Calculated properties

La₃AlSe₆ (lanthanum aluminum selenide) [Cmc2₁, #36] by DFT-r2SCAN -> net magnetization 0.0 μB per atom
Li2WO4 [Pnma] by DFT-r2SCAN -> net magnetization 0.0 μB per atom
BaMgSiO₄ [P2₁3, #198] by DFT-r2SCAN -> net magnetization 0.0 μB per atom
LaB₂ (lanthanum boride) [P6/mmm, #191] by DFT-r2SCAN -> net magnetization 0.0 μB per atom
Hf₂₁TlGeC₁₄Sb₁₃ [R3, #146] by DFT-r2SCAN -> net magnetization 0.0 μB per atom
W2MnB4 [Immm] by DFT-r2SCAN -> net magnetization 0.0 μB per atom
NiAu₂F₁₂ (nickel gold fluoride) [R-3, #148] by r2SCAN+rVV10 (remark: the magnetic order is undecided) -> net magnetization 0.1 μB per atom
CsAg₄Sb₂ (cesium silver antimonide) [R-3m, #166] by r2SCAN+rVV10 -> net magnetization 0.0 μB per atom